First-principles data

compound  symmetry  case  functional  remark  result
HfTiNbN3  P3m1  (0001) biaxial strain, ε = -0.8%  DFT (r2SCAN)  -  DOS within ~0.2 eV of EF 0.397 states/eV per atom
Ta5Al2C3  R-3m  -  optB88-vdW  doubtful: it includes the strain energy of another functional's geometry  E_form -0.66 eV per atom
B20 NiSi  -  (001) biaxial strain, ε = -0.8%  DFT (LDA)  -  DOS within ~0.2 eV of EF 0.317 states/eV per atom; energy relative to the unstrained structure 0.731 meV atom⁻¹; ⟨σ∥⟩ (tension positive) -1.154 GPa
TiNbRu2  Fm-3m  -  MACE-MPA-0 (machine-learned potential)  -  polycrystalline P-wave velocity 5.340 km/s; vt (polycrystal) 2.267 km/s; Debye temperature from elastic constants 307.5 K
LaYCu2Sb4  P4mm  uniaxial strain ∥ [100]: -2.4%  r2SCAN+rVV10  -  DOS within ~0.2 eV of EF 0.236 states/eV per atom
Ni20Zn2GaB6  Fm-3m  -  DFT-PBE  -  maximum atom-resolved spin moment 0.000 Bohr magnetons
LiBaAs  P-6m2  (0001) biaxial strain, ε = -1.2%  DFT (r2SCAN)  -  theoretical E_gap 0.96 eV
Ti6AlSiC4  P-6m2  -  DFT-PBEsol  -  DOS within ~0.4 eV of EF 0.309 states/eV per atom